Task: estimate the r²SCAN result for TaWZn4 in F-43m.
Answer: computed band gap 0.00 eV

Task: estimate the HSE06 result for Rb3La2CeS6 in C2/m.
Answer: computed band gap 3.04 eV

Q: What does HSE06 give for Th3VN6 in Cmc2_1?
A: The computed band gap is 0.00 eV.

Task: estimate the HSE06 result for Sr4F9 in I4/mmm.
Answer: computed band gap 1.61 eV

Q: What does r2SCAN+U give for CrSnRuO6 in P4_2nm?
A: The computed band gap is 0.07 eV.

Task: estimate the r2SCAN+rVV10 result for C34H32N4O8Zn2 in P-1.
Answer: computed band gap 3.16 eV

Task: estimate the r²SCAN result for Zr5Mn4Ir in P4/mmm.
Answer: computed band gap 0.00 eV

Q: What does HSE06 give for dimorphite (As4S3) in Pnma?
A: The computed band gap is 2.71 eV.

Q: What does HSE06 give for C15H24Cl2FeN24O8 in R3?
A: The computed band gap is 4.27 eV.

Task: estimate the HSE06 result for BiIrTe in P2_1/c.
Answer: computed band gap 0.00 eV

Task: estimate the HSE06 result for Na4CdSi2Se6 in C2.
Answer: computed band gap 3.19 eV

Task: estimate the HSE06 result for CsGaSb2 in C2/c.
Answer: computed band gap 0.70 eV

Task: estimate the HSE06 result for Bi3CuS5 in C2/m.
Answer: computed band gap 0.73 eV

Task: estimate the r²SCAN result for Pb3Ho2Sn3S12 in Pmc2_1 (remark: 4f levels left out).
Answer: computed band gap 1.00 eV

Q: What does r2SCAN+rVV10 give for RbBaVSe4 in P2_1/m?
A: The computed band gap is 1.28 eV.

Q: What does r²SCAN give for MoPd3Pt3 in P6_3/m?
A: The computed band gap is 0.00 eV.